DFT results

WTi2O7 (#11) by r2SCAN+rVV10 → calculated minimum direct energy gap 2.59 eV
CsRb2Rh (Fm-3m) by HSE → calculated minimum direct energy gap 0.75 eV
TlPH4I4 (#88) by HSE06+D3 → calculated minimum direct energy gap 2.16 eV, density 4.44 g/cm3, energy above the lowest-energy combination of other phases 41 meV/atom
NaH4BO4 (I41/a) by HSE → calculated minimum direct energy gap 7.80 eV
HoSBr (#59) by HSE (remark: 4f levels left out) → calculated minimum direct energy gap 3.77 eV
Ag2MnTeO6 (R-3) by GGA-PBE → calculated minimum direct energy gap 0.20 eV
Zr2CO2 (#164) by r2SCAN+rVV10 → calculated minimum direct energy gap 1.83 eV
Ca2BeReN4 (I-4) by HSE → calculated minimum direct energy gap 0.81 eV
Li4CsF5 (#141) by r2SCAN+rVV10 → calculated minimum direct energy gap 8.22 eV
PHI2 (#2) by HSE → calculated minimum direct energy gap 2.69 eV
rorisite (calcium chlorofluoride) (#129) by HSE → calculated minimum direct energy gap 7.29 eV
alpha-lithium metagallate by HSE → calculated minimum direct energy gap 6.13 eV; vs measured: LiGaO2 (Pna21): band gap = 5.2 eV
Cs2PtAs2 (Cmcm) by HSE → calculated minimum direct energy gap 1.58 eV
Nowotny–Juza lithium zinc phosphide by HSE → calculated minimum direct energy gap 2.58 eV
TlSbTe2 (R-3m) by GGA-PBE → calculated minimum direct energy gap 0.18 eV
Al5AgSe8 (#111) by HSE → calculated minimum direct energy gap 2.54 eV